1. pristine monoclinic HfO2(-111), O atom (bonded to C, and to Hf of the surface; O-C 1.27 Å, O-surface Hf 2.19 Å) of intact adsorbed Mo(CO)6, at a coverage of 0.76/nm²: r2SCAN ΔSCF on r2SCAN+rVV10 geometries (remark: not checked against measurements) core-level O 1s binding-energy shift (relative to O bonded to C in gaseous hexacarbonylmolybdenum) -3.37 eV, initial-state part of the O 1s shift (relative to O bonded to C in gaseous hexacarbonylmolybdenum) -2.28 eV, final-state (screening) part of the O 1s shift (relative to O bonded to C in gaseous hexacarbonylmolybdenum) -1.09 eV